Simulation summary

* atomic H on the Ru(10-10) surface, the most weakly bound atom of an adsorbed layer of 10.1 H atoms/nm² (7 per cell), with the others left on the surface, most stable site: rev-vdW-DF2 vibrational wavenumber of H in the frozen host (lowest of its three modes) 582 cm-1, middle of the three vibrational frequencies of H (host atoms fixed) 816 cm-1, H vibrational frequency (highest of three modes, frozen lattice) 1162 cm-1